First-principles data

Crystal & Symmetry & Case & Method & Remark & Result \\
\hline
FeSi & Pm-3m & - & DFT (PBEsol) & doubtful & near-Fermi-level density of states (DOS, window half-width ≈ 0.2 eV) 0.321 states/eV per atom \\
MgIr2Sn2 & P-3m1 & (11-20) biaxial strain, ε_∥ = +1.5%, ε_⊥ = 0 & OFR2 & - & near-Fermi-level density of states (DOS, window half-width ≈ 0.2 eV) 0.402 states/eV per atom; strain energy 7.250 meV/atom; mean in-plane stress σ_∥ (positive = tensile) 4.552 GPa \\
GaAl3N3Sb & Amm2 & - & r2SCAN meta-GGA & - & near-Fermi-level density of states (DOS, window half-width ≈ 0.2 eV) 0.137 states/eV per atom \\
Ti4Fe & I4/m & at 12 GPa & DFT (PBEsol) & - & near-Fermi-level density of states (DOS, window half-width ≈ 0.2 eV) 1.182 states/eV per atom \\